Computed values

Q: What does r2SCAN give for Fe3W (Immm)?
A: The maximum ρλ over the transport axes is 12.6 ×10⁻¹⁶ Ω m² and the degree of transport spin polarisation is -8 %.

Q: What does r2SCAN give for zirconium tungstate (ZrW2O8) (Pmn21)?
A: The average electron effective mass is 0.88 m₀.

Q: What does r2SCAN give for GaInAg (Pmmm)?
A: The ε2^inter(3 eV) is 9.7 and the ε2^inter(5 eV) is 3.0.

Task: estimate the r2SCAN+U result for MoTiCa2O6 (P21/c).
Answer: Weiss constant θ -18 K

Task: estimate the r2SCAN result for Al3NiZr2 (R-3m).
Answer: number of electrons in occupied 4d states per Zr atom 3.1, occupied Zr 4d band centre relative to EF -1.67 eV, number of electrons in occupied 3d states per Ni atom 8.8, occupied Ni 3d band centre relative to EF -2.02 eV, number of electrons in occupied 3p states per Al atom 2.4 and occupied Al 3p band centre relative to EF -3.19 eV

Q: What does r2SCAN give for Ti2MnCu (Fm-3m)?
A: The reflectance trough wavelength is 490 nm and the dip reflectivity R_dip is 47 %.

Q: What does r2SCAN+rVV10 shifted to the HSE06 gap give for ZnHgBr4 (I41/a)?
A: The direct absorption onset at α = 1 μm⁻¹ is 3.07 eV, the calculated absorption onset relative to the band gap is 0.03 eV, the direct absorption onset at α = 10 μm⁻¹ is 3.90 eV, the α_direct at λ = 589 nm is 0.00 per μm and the ideal solar conversion efficiency of a 0.5 micron thick PV cell without phonon-assisted absorption is 3.7 %.

Q: What does r2SCAN give for InAuMg (P-62m)?
A: The density of states at the Fermi energy is 0.30 per eV per atom.